{"formula": "a-InGaZnO (In:Ga:Zn = 1:4:1)", "case": "In atom (bonded to 6 O; 2.92 Å from the defect) at an O vacancy with one H 2.6 Å away (charge -1; as H on metal; the missing O was bonded to 1 In and 2 Ga; the metals nearest to the vacant site are Ga at 1.4 Å, In at 1.9 Å, Ga at 2.1 Å, Zn at 3.1 Å and Ga at 3.4 Å)", "xc": "HSE06 on r2SCAN geometries", "remark": "such values missed their lab check, which had only other elements; a learned potential made the glass; metals trap two of the electrons, and in HSE06 such forms are almost never as stable as charge +1", "quadrupole coupling C_Q of ¹¹⁵In [MHz]": 245}
{"formula": "a-InGaZnO (In:Ga:Zn = 4:2:3)", "case": "In atom (with a share of the trapped electrons; neighbours O at 2.13, 2.23, 2.25 and 2.27 Å; nearest metal Zn at 2.78 Å; 1.54 Å from the defect) at an O vacancy with one H 2.2 Å away (charge -1; as H on metal; the missing O was bonded to 2 In and 2 Ga; the metals nearest to the vacant site are In at 1.5 Å, Zn at 1.7 Å, In at 2.3 Å, Ga at 2.8 Å and Ga at 3.7 Å)", "xc": "LAK on r2SCAN geometries", "remark": "such values missed their lab check, which had only other elements; a learned potential made the glass; metals trap two of the electrons, and in HSE06 such forms are almost never as stable as charge +1", "quadrupole coupling C_Q of ¹¹⁵In [MHz]": 247, "field-gradient asymmetry η": 0.07}
{"formula": "a-InGaZnO (In:Ga:Zn = 3:2:1)", "case": "In atom (bonded to 6 O; 2.81 Å from the defect) at interstitial H (charge +1; as a hydroxyl; nearest metals Ga at 2.5 Å, In at 2.6 Å, Ga at 2.6 Å, In at 2.7 Å and In at 2.8 Å)", "xc": "LAK on r2SCAN geometries", "remark": "such values missed their lab check, which had only other elements; a learned potential made the glass; the sign means little, as η is near 1", "quadrupole coupling C_Q of ¹¹⁵In [MHz]": 193}
{"formula": "a-InGaZnO (In:Ga:Zn = 2:1:1)", "case": "In atom (bonded to 6 O; 3.56 Å from the defect) at an O vacancy (charge +2; the missing O was bonded to 3 In and 1 Ga; nearest metals In at 2.2 Å, In at 2.3 Å, Ga at 2.4 Å, In at 2.5 Å and In at 3.3 Å)", "xc": "LAK on r2SCAN geometries", "remark": "such values missed their lab check, which had only other elements; a learned potential made the glass; the sign means little, as η is near 1", "quadrupole coupling C_Q of ¹¹⁵In [MHz]": 222}